crystal; system; method; remark; result
bare Ir(111); "N atom (bonded to 2 C and Hf; one of 2 alike) of intact adsorbed Hf(NEtMe)4, coverage 0.63 per nm²"; r²SCAN+rVV10; -; "shortest bond length N-C 1.45 Å; longest bond length N-C 1.46 Å; bond length N-Hf 2.06 Å; height above the adsorbate-free surface's top heavy atom 3.8 Å"
pristine (001) facet of C54-type TiSi₂; "N atom (bonded to 2 C and Zr, and to Ti of the surface; one of 3 alike) of intact adsorbed Zr(NMe2)4, adsorption density 0.64 nm⁻²"; r²SCAN+rVV10; "the thin slab distorts; the surface is metastable, as it has a lower form; a bond of the surface opens"; "shortest bond length N-C 1.47 Å; longest bond length N-C 1.48 Å; bond length N-Zr 2.26 Å; bond length N-Ti (to the surface) 2.18 Å; height above the adsorbate-free surface's top heavy atom 2.2 Å"